Computed values

Within LAK on r2SCAN geometries, an O atom (bonded to 3 In and 1 Ga at 2.11 to 2.23 Å) in amorphous InGaZnO4 of low density (5.53 g/cm³) (defect-free, quenched sample 8) (remark: such values missed their lab check; a learned potential made the glass) is found to have a quadrupole coupling C_Q of ¹⁷O of -2.05 MHz.